Computed values

AgPt3 in No. 65, -0.5% [001] uniaxial strain
functional: DFT (PBEsol)
longest distance from Pt to its first shell of neighbours: 2.795 Å
mean transverse strain: 0.165 %

Co2PtPdO4 in No. 12, +2% [001] uniaxial strain
functional: DFT (PBE)
longest distance from Pt to its first shell of neighbours: 2.002 Å
mean transverse strain: -0.464 %

Ti2Ni3PtSi2 in No. 6, -1.2% [001] uniaxial strain
functional: DFT (PBE)
longest distance from Pt to its first shell of neighbours: 2.865 Å
mean transverse strain: 0.514 %

Pt3ZrSe8 in No. 10, under 2 GPa
functional: PBE+D3(BJ)
longest distance from Pt to its first shell of neighbours: 2.593 Å
change in volume: -3.841 %

NiPt3Ge2Si2 in No. 6, ε_biax = -3% in the (001) plane
functional: DFT (PBEsol)
longest distance from Pt to its first shell of neighbours: 2.950 Å
strain normal to the (001) plane: 3.362 %

Pt3Cs2S2Se2 in No. 42, +3% [100] uniaxial strain
functional: DFT (PBEsol)
longest distance from Pt to its first shell of neighbours: 2.466 Å
mean transverse strain: -1.041 %

PtIrCoRuSi8 in No. 25, ε_biax = -1.2% in the (001) plane
functional: DFT (PBEsol)
longest distance from Pt to its first shell of neighbours: 2.529 Å

NiPd2PtSi4 in No. 6, ε_biax = +0.8% in the (100) plane
functional: DFT (PBE)
longest distance from Pt to its first shell of neighbours: 2.940 Å
strain normal to the (100) plane: -0.597 %

PtCoFe in No. 44, +2% [010] uniaxial strain
functional: DFT (PBEsol)
longest distance from Pt to its first shell of neighbours: 2.618 Å
mean transverse strain: -0.776 %

Ni3Pt4Fe3Mn2 in No. 38, -3% [001] uniaxial strain
functional: DFT (PBE)
longest distance from Pt to its first shell of neighbours: 2.752 Å
mean transverse strain: 0.956 %

CuPt3 in No. 47, +2.4% [001] uniaxial strain
functional: DFT (PBE)
longest distance from Pt to its first shell of neighbours: 2.898 Å

PdPtGeSi in No. 26
functional: r2SCAN meta-GGA
longest distance from Pt to its first shell of neighbours: 2.962 Å